When C(ads) on Rh(111) with an existing CO coverage of 4.0 nm⁻² (slab area 1.01 × 10⁻¹⁴ cm² per cell) is calculated with rev-vdW-DF2, the net Bader charge on the adsorbate is -0.37 e, the work function change on adsorption is 0.02 eV and the highest harmonic wavenumber of the adsorbate is 560 cm-1. We ran a mean-field microkinetic model on optB88-vdW//rev-vdW-DF2 (worse than guessing on published processes) on thermal ALD of Ru on Ru(0001) from Ru(acac)3, then N2O (doses: 10 Pa for 2 s then 100 Pa for 10 s, with 5 s purges, acac: acetylacetonate) (remark: this model missed its lab check; the model has no sink for the precursor's carbon, so any that stays limits growth; self-limited growth) and found that its net Ru growth per cycle (300 °C) is 1.2 atoms/nm² and its net Ru growth per cycle (400 °C) is 1.4 atoms/nm². We ran rev-vdW-DF2 on an adlayer of NiCp on Si-terminated NiSi2(111) (slab area 1.54 × 10⁻¹⁴ cm² per cell) (remark: not checked against measurements) and found that its mean formation energy per adsorbate (0.7 per nm², against Ni(s), CH4(g) and H2(g)) is 4.63 eV, its mean formation energy per adsorbate (1.3 per nm², against Ni(s), CH4(g) and H2(g)) is 4.59 eV, its mean formation energy per adsorbate (2.0 per nm², against Ni(s), CH4(g) and H2(g)) is 4.61 eV, its mean formation energy per adsorbate (2.6 per nm², against Ni(s), CH4(g) and H2(g)) is 4.59 eV and its mean formation energy per adsorbate (3.9 per nm², against Ni(s), CH4(g) and H2(g)) is 5.26 eV. We ran r²SCAN ΔSCF on r²SCAN+rVV10 geometries on a W atom (bonded to 6 C, and to 2 Al of the surface) of intact adsorbed W(CO)6 on pristine RuAl (110) facet (surface coverage 1.00 nm⁻²) (remark: its lab check passed, but had no case like this; its calibration, in a metal, may not carry over; at best metastable, as a reacted form is lower; less sure for a transition metal in a compound) and found that its core-level W 4f7/2 binding energy (from the Fermi level, calibrated to one measured line) is 31.15 eV.